Task: estimate the ωB97M-V//ωB97X-D3(BJ) result for gaseous Ni(EtCp)2 (name: bis(ethylcyclopentadienyl)nickel) (remark: the singlet is spin-contaminated, so the true gap is probably about twice this).
Answer: ΔE_elec(singlet − triplet) 0.44 eV

Q: What does r2SCAN give for amorphous In_3Hf_1Zn_2O_x (remark: a learned potential made the glass; not checked against measurements)?
A: The proportion of Hf atoms with CN = 5 is 2 %, the proportion of Hf atoms with CN = 6 is 68 % and the proportion of Hf atoms with CN = 7 is 30 %.

Task: estimate the optB88-vdW//r²SCAN+rVV10 result for the reaction triazole → C2H2N3* + H* (by N-H scission, opening one of the surface's Si-N bonds; triazole = 1,2,4-triazole) on NH2/NH-terminated amorphous Si3N4 (4.3 NH2/nm², 4.3 NH/nm²) (1.16 nm² cell) (remark: r2SCAN+rVV10 missed its lab check on barriers; a lower path may exist; an unconfirmed saddle; its edge-sharing tetrahedra may be unusually reactive; one patch of a glass that a learned potential made; the slab has a lower form).
Answer: ΔE‡ (from the adsorbed state) 0.88 eV and apparent barrier (transition state vs. separated reactants) -0.25 eV

Q: What does B2GP-PLYP-D3(BJ)//ωB97X-D3(BJ) give for the gas-phase dissociative electron attachment e⁻ + GaMe3(PMe3) → GaMe3⁻ + PMe3 (remark: not checked against measurements)?
A: The 0 K thermochemical limit for the reaction is 1.02 eV.

Task: estimate the LC-ωPBE-D3(BJ)/SMD//B3LYP-D4 with no outer waters result for the aqueous conversion of [Co(NH2OH)(OH)(H2O)4]⁺ (octahedral, quartet, ligand bound by 1 amine N, protonated at O on N) to [Co(NH2OH)(OH)(H2O)3]⁺ (trigonal bipyramidal, quartet, ligand bound by 1 amine N, protonated at O on N) (balanced by liquid water; ligand, in any protonation state: hydroxylamine) (remark: not checked against measurements).
Answer: standard ΔG at 25 °C 7.6 kJ mol⁻¹

Q: What does optB88-vdW//rev-vdW-DF2 give for the reaction cyclo[C(CH2CH3)(Si)CHCHCHCH]* → (EtCp)* + Si* on Ru/Si-terminated CsCl-type RuSi(110) (remark: not checked against measurements)?
A: The surface reaction energy ΔE, each adsorbate in its own cell is 0.11 eV.

Task: estimate the ωB97M-V/SMD//B3LYP-D4 result for the hydrolysis of the Si–Cl bond of SiCl3-Cl in water (3 further explicit waters, in pure water, associative path) (remark: this method missed its lab check).
Answer: ΔE_elec of the product complex vs. separated reactants -75.3 kJ mol⁻¹

Q: What does PBEsol on r²SCAN geometries give for interstitial W diffusion in divanadium nitride (V2N) (space group P-31m, No. 162) (remark: not checked against measurements)?
A: The energy of the true interstitial relative to the lowest-energy configuration, in which it occupies a host site is 0.68 eV.

Task: estimate the rev-vdW-DF2 result for Al(Me-amd)(C2H5) adsorbed on Al-terminated RuAl(100) (Me-amd: N,N'-dimethylacetamidinate) (remark: this method missed its lab check).
Answer: ΔE_form (ref. Al(s), CH4(g), NH3(g), H2(g)) 3.49 eV

Q: What does RPBE give for the (32-51) TB in WC (WC type) (remark: not checked against measurements; a lower structure may exist; may not be converged)?
A: The work of separation is 3.58 J m⁻².

Q: What does r2SCAN give for the Σ11 (7 7 10)/(1 1 14)[1-10] asymmetric tilt grain boundary in bcc Ta (remark: a lower structure may exist; may depend on the cell's size)?
A: The maximum interstitial hole radius (hole center to nearest nucleus) is 2.32 Å.

Q: What does HSE06 on r²SCAN+rVV10 geometries give for Zn-Ti co-doped wurtzite AlN with 25% Zn and 25% Ti on the cation sites (stress-free, one quasi-random Al24Zn12Ti12N48 cell, uniform polarization reversal through the layered hexagonal structure)?
A: The calculated Eg (at the transition state) is 1.6 eV.

Q: What does r2SCAN give for interstitial N in 3C-SiC (space group F-43m) (remark: the spin is unsure; a lower state may be missing)?
A: The N_unpaired (q = +2) is 1, the N_unpaired (q = 0) is 1, the local magnetic moment on the N atom in charge state +2, within its PAW sphere is 0.35 μ_B and the local magnetic moment on the N atom in charge state 0, within its PAW sphere is 0.04 μ_B.

Task: estimate the binary-encounter-Bethe (BEB) theory on Hartree-Fock orbitals with an ωB97M-V threshold result for gaseous HfCp(OH) (name: (cyclopentadienyl)(hydroxo)hafnium) (remark: not checked against measurements; Hartree-Fock's electronic state may differ from DFT's; spin-contaminated).
Answer: k_ion (Maxwellian electrons, kBT = 2 eV) 2.2e-15 m³/s, k_ion (Maxwellian electrons, kBT = 3 eV) 9.9e-15 m³/s, k_ion (Maxwellian electrons, kBT = 5 eV) 4.1e-14 m³/s and k_ion (Maxwellian electrons, kBT = 10 eV) 1.5e-13 m³/s

Task: estimate the r2SCAN result for Fe on Mo's site in α-MoSi2 (space group I4/mmm) (remark: not checked against measurements).
Answer: P_min, lowest principal value of the elastic dipole tensor Pij (P > 0 for expansion) -6.0 eV, intermediate principal elastic dipole component (sign convention: positive = expansive) -4.3 eV and largest eigenvalue of the defect force-dipole tensor (positive when the defect expands the lattice) -4.3 eV

Task: estimate the LAK on r²SCAN geometries result for an O atom (bonded to 3 In; 3.49 Å from the defect) at interstitial H (charge +1; as a hydroxyl; nearest metals Ga at 2.4 Å, In at 2.6 Å, In at 2.6 Å, In at 2.9 Å and In at 3.2 Å) in amorphous In-Ga oxide (In:Ga = 1:1) (remark: such values missed their lab check; a learned potential made the glass).
Answer: C_Q (e²qQ/h) of ¹⁷O 4.20 MHz

Task: estimate the ωB97M-V//ωB97X-D3(BJ) result for the gas-phase dissociation Nb(O)Me⁻ → NbMe + O⁻ (remark: not checked against measurements; unsure, as CCSD(T) disagrees; a ground state's spin is unsure).
Answer: dissociation energy at 0 K 7.00 eV

Task: estimate the r2SCAN result for a Ga atom (bonded to 5 O; 1.90 Å from the defect) at an O vacancy (charge +2; the missing O was bonded to 2 Ga and 1 Zn; nearest metals Ga at 1.9 Å, Ga at 2.0 Å, Zn at 2.2 Å, Zn at 3.1 Å and Ga at 3.2 Å) in amorphous gallium-zinc oxide (1:1 Ga:Zn) (remark: not checked against measurements; a learned potential made the glass; without the cell's charged background, about 0.2 eV higher per unit of positive charge; with the core hole its sign may differ).
Answer: initial-state ΔBE(Ga 1s) vs. the Ga mean in the defect-free film 0.23 eV and ΔEB(Ga 1s, initial state) with respect to the same site in the defect-free cell 0.35 eV

Task: estimate the PBEsol result for a superlattice of alternating rutile TiO2 and HfO2 layers in the (100) orientation (5 and 1 cation planes in turn, stress-free, space group P2, the ideal rutile cell's axes) (remark: not checked against measurements; the rutile cell can't hold a distortion that may lower it).
Answer: cell length a 4.632 Å, lattice parameter b 4.627 Å, c lattice parameter 3.003 Å, volume per formula unit 32.18 Å³ and maximum deviation from 90° of the angles between lattice vectors 0.1 degrees

Q: What does HSE06 (partly with r²SCAN force constants) + T-matrix and Boltzmann transport give for O in an interstitial position in indium phosphide (InP) (neutral) (remark: the same calculation in r2SCAN missed its lab check; rough, as an atom is too loosely held to be harmonic)?
A: The lattice contribution to the thermal conductivity at 300 K with 1 × 10¹⁷ defects per cm³ is 71.4 W/mK, the κph (T = 300 K, n_def = 1 × 10¹⁸ cm⁻³) is 68.4 W/mK, the lattice thermal conductivity at 300 K for a defect concentration of 1 × 10¹⁹ cm⁻³ is 53.1 W/mK, the 300 K lattice thermal conductivity at a defect density of 1E20 cm-3 is 26.4 W/mK and the 300 K lattice thermal conductivity at a defect density of 1E21 cm-3 is 11.0 W/mK.

Task: estimate the binary-encounter-Bethe (BEB) theory on Hartree-Fock orbitals with an ωB97M-V threshold result for gaseous HfCl4(NMe3) (name: tetrachloro(trimethylamine)hafnium) (remark: not checked against measurements; Hartree-Fock's electronic state may differ from DFT's).
Answer: σ_max (total electron-impact ionization) 25.4 Å² and electron energy E_max at peak ionization cross section 74 eV

Task: estimate the PBEsol result for an Mo self-adatom at a close-packed step on Mo(110), Cu impurities filling alternate edge positions (remark: the same calculation in r2SCAN+rVV10 missed its lab check on barriers; the adatom is metastable, as it's lower once it enters or rearranges the surface; the added element's arrangement is assumed).
Answer: terrace hopping barrier, upper terrace 0.677 eV, migration barrier along the step bottom, by hopping 0.710 eV, barrier for adatom descent by rolling over the step edge, from the upper-edge site 1.947 eV and Ehrlich–Schwoebel barrier for hopping (step-descent saddle energy minus terrace saddle energy) 1.793 eV

Task: estimate the HSE06 on r²SCAN geometries result for an O atom (bonded to 1 In, 1 Ga and 1 Zn; 3.31 Å from the defect) at interstitial H (charge -1; as a hydroxyl; nearest metals Ga at 2.4 Å, Zn at 2.5 Å, Zn at 2.5 Å, Zn at 2.7 Å and Ga at 2.7 Å) in amorphous In-Ga-Zn oxide (In:Ga:Zn = 1:3:2) (remark: such values missed their lab check; a learned potential made the glass; metals trap two of the electrons, and in HSE06 such forms are almost never as stable as charge +1; includes a lasting rearrangement of the glass).
Answer: C_Q (e²qQ/h) of ¹⁷O 5.06 MHz

Task: estimate the harmonic transition-state theory on rev-vdW-DF2 result for the reaction CH3NC(CH3)(O)NCH3* → CH3NC(CH3)O* + CH3N* on Rh(111) (remark: this method missed its lab check on barriers).
Answer: log10 of the forward rate coefficient in s⁻¹ at 200 °C 11.3, log10 of the forward rate coefficient in s⁻¹ at 300 °C 11.7, log10 of the forward rate coefficient in s⁻¹ at 400 °C 12.1 and log10 of the reverse rate constant in s⁻¹ at 300 °C, per site at unit coverages -5.5

Task: estimate the RPBE ΔSCF on r²SCAN+rVV10 geometries result for a surface Si atom (bonded to H, 3 Co and 3 Si; 0.1 Å below the adsorbate-free surface's top heavy atom) beside reacted SiH3(NiPr2) (split into C6H16NSi (on Co and Si) and H (on Co and Si)) on bare CoSi2(111), ending in a Si-Co-Si trilayer (coverage 0.91 per nm²) (remark: its lab check passed, but had no case like this; other products may be lower).
Answer: Si 2p3/2 XPS peak position on a Fermi-referenced binding-energy scale calibrated with one measured line 99.19 eV and Si 2p3/2 binding energy shift relative to the substrate peak -0.30 eV

Task: estimate the PBEsol result for a single Co adatom on the Nb(110) surface (remark: the same calculation in r2SCAN+rVV10 missed its lab check on metal adatoms; functionals disagree on its spin).
Answer: energy of adsorption from the free atom (negative for stable adsorption) -5.096 eV

Task: estimate the r²SCAN+rVV10 with PBEsol's Born charges and ε∞ result for a rutile TiO2 supercell (8 formula units) containing 2 interstitial Li plus 2 In substituting for Ti (lowest arrangement found, stress-free, space group C2, the ideal rutile cell's axes a ≤ b, single domain at 0 K and fixed strain) (remark: this method missed its lab check; the cell is polar, so this may be a frozen ferroelectric's response; undoped rutile TiO2 comes out much too soft).
Answer: average total (electronic + ionic) dielectric constant 53.9, static k-value in the a direction 38.6, b-axis static dielectric constant 42.8 and static permittivity parallel to the c axis 80.4

Task: estimate the LAK on r²SCAN geometries result for an O atom (bonded to 1 In and 2 Ga; 3.67 Å from the defect) at an O vacancy holding two H (charge 0; as two H on metals; the missing O was bonded to 2 In and 1 Ga; nearest metals Ga at 1.8 Å, In at 2.3 Å, In at 2.4 Å, Ga at 3.2 Å and Ga at 3.4 Å) in underdense amorphous InGaZnO4 of density 5.24 g/cm³ (remark: such values missed their lab check; a learned potential made the glass).
Answer: C_Q (e²qQ/h) of ¹⁷O 4.72 MHz

Task: estimate the transition-state theory on rev-vdW-DF2//r²SCAN+rVV10 result for the etch step F2(g) → F (on 1 O) + F (on 1 Ti) (F2 breaking its F-F bond) on bare r-TiO2(110) (r = rutile) (1.15 nm² cell) (remark: not checked against measurements; a barrierless path may exist; sensitive to the slab's thickness).
Answer: log10 of the rate of passing over the activation barrier in s⁻¹ per available site, gas reactant at 1 Torr, 250 °C 4.6 and log10 of the rate of passing over the activation barrier in s⁻¹ per available site, gas reactant at 1 Torr, 600 °C 4.1

Task: estimate the CCSD(T)//ωB97X-D3(BJ) result for the F-loss channel forming CF2NO⁻ in DEA to gaseous CF3NO (parent molecule: trifluoronitrosomethane) (remark: not checked against measurements).
Answer: 0 K thermochemical limit for the reaction 2.28 eV

Task: estimate the r2SCAN result for Cu replacing N in tantalum nitride (TaN) (space group P-6m2, No. 187) (rich limits set by the pure elements or spontaneous vacancies, ignoring other compounds) (remark: not checked against measurements; may not be converged with the cell's size).
Answer: heat of solution of bulk copper at the Ta-rich limit 6.39 eV and heat of solution of bulk copper at the N-rich limit 9.05 eV

Task: estimate the r2SCAN result for an In atom (bonded to 6 O; 3.88 Å from the defect) at interstitial H (charge -1; as H on metal; nearest metals In at 1.8 Å, In at 2.2 Å, In at 2.5 Å, In at 3.0 Å and In at 3.1 Å) in amorphous indium-gallium oxide (3:1 In:Ga) (remark: not checked against measurements; a learned potential made the glass; usually not the lowest form at this charge; without the cell's charged background, about 0.2 eV higher per unit of positive charge; with the core hole its sign may differ).
Answer: initial-state ΔBE(In 1s) vs. the In mean in the defect-free film -0.33 eV and ΔEB(In 1s, initial state) with respect to the same site in the defect-free cell -0.02 eV